Computed values

crystal, system, functional, remark, "total-energy difference, final state (relaxed slab, departed species at rest) minus initial state (undisturbed slab, free projectile) [eV]"
adsorbate-free buckled-dimer Si(100)-p(2×2) surface, "one impact of a neutral 50 eV Ar atom, incident at 55° from the normal, on a line that passes 1.52 Å from Si 0.7 Å below the top and 1.34 Å from Si 1.4 Å below the top, slab at 0 K", PBEsol on r²SCAN geometries, "not checked against measurements; not converged with the k-mesh; one trajectory, not a mean", 6.36